First-principles data

Compound; Space group; Functional; V/N [Å³ per atom]
ScMoN2; F-43m; r2SCAN; 11